Calculated properties

One impact of a neutral 15 eV Ar atom on bare non-crystalline Al2O3 (impinging along the normal 0.1 Å from the top atom (O), path 0.10 Å from O at the top and 1.49 Å from Al sunk 0.5 Å below the top, 0 K substrate, depth positive below the host's top atom, negative above) was studied in r2SCAN molecular dynamics (remark: the total energy wasn't well conserved; one trajectory, not a mean; a learned potential made the glass), where its slab KE at t = 1.3 fs equals 0.00 eV, its slab KE at t = 8.9 fs equals 0.00 eV, its slab KE at t = 16.7 fs equals 0.11 eV, its slab KE at t = 23.8 fs equals 2.25 eV, its slab KE at t = 27.8 fs equals 5.33 eV and its slab KE at t = 56.1 fs equals 6.94 eV.
Within r2SCAN molecular dynamics, one impact of a neutral 50 eV Ar atom on Si(100)-(2×1):Cl with one Cl per dimer Si atom (incident at 55° from the normal, on a line that passes 0.91 Å from Cl 1.9 Å above the top and 1.65 Å from Si 1.2 Å below the top, slab at 0 K, depths below the host's highest atom, negative above it) (remark: one trajectory, not a mean) is found to have a slab KE at t = 25.9 fs of 0.01 eV, a slab KE at t = 30.2 fs of 0.18 eV, a slab KE at t = 37 fs of 7.00 eV, a slab KE at t = 70.9 fs of 17.28 eV, a slab KE at t = 131.6 fs of 15.99 eV and a slab KE at t = 210.2 fs of 15.22 eV.
One impact of a neutral 50 eV Ar atom on p(2×1)-O/Mo(110) with O at 0.5 ML in 3-fold hollow sites (0° incidence, targeted 0.1 Å from the highest atom, which is O, passing 0.10 Å from O 1.1 Å over the top and 1.65 Å from Mo level with the top, 0 K slab, z positive into the surface from the host's highest atom) was studied in r2SCAN molecular dynamics (remark: one trajectory, not a mean), where its slab KE at t = 0.8 fs equals 0.00 eV, its slab KE at t = 5 fs equals 0.00 eV, its slab KE at t = 9.2 fs equals 0.03 eV, its slab KE at t = 13.6 fs equals 1.05 eV, its slab KE at t = 17.7 fs equals 7.05 eV and its slab KE at t = 20 fs equals 15.27 eV.
Within r2SCAN molecular dynamics, one impact of a neutral 50 eV Ar atom on β-Si3N4(0001) with 6.0 NH2 and 6.0 NH per nm², after 6.0 exchanges per nm² of NH2 for Cl (incident along the normal, aimed at a point 0.1 Å from the highest Si atom, on a line that passes 1.00 Å from Cl 1.7 Å above the top and 0.10 Å from Si 0.1 Å below the top, slab at 0 K, depths below the host's highest atom, negative above it) (remark: one trajectory, not a mean) is found to have a slab KE at t = 0.8 fs of 0.00 eV, a slab KE at t = 5 fs of 0.00 eV, a slab KE at t = 9.2 fs of 0.01 eV, a slab KE at t = 13.4 fs of 0.28 eV, a slab KE at t = 18.8 fs of 5.75 eV and a slab KE at t = 25.3 fs of 18.88 eV.
Within r2SCAN molecular dynamics, one impact of a neutral 25 eV Br atom on HfO2(-111) (monoclinic, fluorinated, 18.3 F/nm²) (normally incident, aimed 1.14 Å from F at height 1.0 Å and 1.30 Å from Hf at depth 0.5 Å, substrate temperature 0 K, depths relative to the highest substrate atom, negative above it) (remark: one trajectory, not a mean) is found to have a slab KE at t = 1.2 fs of 0.00 eV, a slab KE at t = 9.3 fs of 0.00 eV, a slab KE at t = 17.4 fs of 0.01 eV, a slab KE at t = 25.6 fs of 0.37 eV, a slab KE at t = 34.7 fs of 3.55 eV and a slab KE at t = 45.1 fs of 3.71 eV.
One impact of a neutral 25 eV Ne atom on free monolayer of h-BN (incident along the normal, on a line that passes 0.71 Å from B at the top and 0.73 Å from N at the top, slab at 0 K, depths below the host's highest atom, negative above it) was studied in r2SCAN molecular dynamics (remark: one trajectory, not a mean), where its slab KE at t = 0.8 fs equals 0.00 eV, its slab KE at t = 5 fs equals 0.00 eV, its slab KE at t = 9.3 fs equals 0.08 eV, its slab KE at t = 14.7 fs equals 4.31 eV, its slab KE at t = 35.5 fs equals 9.55 eV and its slab KE at t = 52.9 fs equals 10.15 eV.
One impact of a neutral 25 eV Ar atom on Ge(100)-(2×1), with one Cl on each dimer atom (incident along the normal, on a line that passes 0.90 Å from Cl 2.0 Å above the top and 0.65 Å from Ge at the top, slab at 0 K, depths below the host's highest atom, negative above it) was studied in r2SCAN molecular dynamics (remark: one trajectory, not a mean), where its slab KE at t = 221.8 fs equals 8.36 eV and its slab KE at t = 515.8 fs equals 6.86 eV.
Within r2SCAN molecular dynamics, one impact of a neutral 25 eV Ar atom on monolayer graphene in vacuum (0° off-normal, 0 K slab, initial line of flight 0.76 and 0.86 Å from two C atoms of the top layer, depth z positive into the slab from the outermost host atom) (remark: one trajectory, not a mean) is found to have a slab KE at t = 74.2 fs of 12.76 eV, a slab KE at t = 99.3 fs of 11.83 eV and a slab KE at t = 140.9 fs of 13.51 eV.
Within r2SCAN molecular dynamics, one impact of a neutral 25 eV Ne atom on Cl/Si0.5Ge0.5(100)-(2×1) at a coverage of 1 Cl per dimer atom (incident along the surface normal, aim point 0.1 Å from the topmost Si, trajectory 0.64 Å from Cl (1.9 Å above the top) and 0.10 Å from a top Si, T = 0 K, depth measured down from the topmost host atom (negative above)) (remark: one trajectory, not a mean) is found to have a slab KE at t = 163.3 fs of 6.21 eV and a slab KE at t = 499.3 fs of 5.42 eV.
One impact of a neutral 5 eV Cl atom on monolayer of WS2 (incident along the normal, aimed at a point 0.1 Å from the highest W atom, on a line that passes 1.77 Å from S at the top and 1.80 Å from S at the top, slab at 0 K, depths below the host's highest atom, negative above it) was studied in r2SCAN molecular dynamics (remark: one trajectory, not a mean), where its slab KE at t = 1.3 fs equals 0.00 eV, its slab KE at t = 12.9 fs equals 0.00 eV, its slab KE at t = 24.7 fs equals 0.01 eV, its slab KE at t = 41.2 fs equals 0.27 eV, its slab KE at t = 44.2 fs equals 0.43 eV and its slab KE at t = 75.7 fs equals 1.01 eV.
One impact of a neutral 25 eV Ne atom on pristine W(110) (impact along the surface normal, target point offset 0.1 Å from the highest W, initial lateral distances 0.10 Å to top W and 1.48 Å to subsurface W (2.1 Å deep), substrate temperature 0 K, depths referenced to the highest host atom, positive inward) was studied in r2SCAN molecular dynamics (remark: one trajectory, not a mean), where its slab KE at t = 27.3 fs equals 7.40 eV, its slab KE at t = 32.4 fs equals 6.79 eV, its slab KE at t = 37.4 fs equals 5.84 eV, its slab KE at t = 81.2 fs equals 3.43 eV and its slab KE at t = 123.2 fs equals 2.68 eV.
Within r2SCAN molecular dynamics, one impact of a neutral 25 eV Ar atom on α-cristobalite SiO2(101) with 4.9 single silanols per nm², after adding 2.5 HF per nm² (incident along the normal, on a line that passes 1.30 Å from O 1.1 Å below the top and 0.26 Å from Si 2.1 Å below the top, slab at 0 K, depths below the host's highest atom, negative above it) (remark: one trajectory, not a mean) is found to have a slab KE at t = 200.7 fs of 5.41 eV and a slab KE at t = 241.2 fs of 6.15 eV.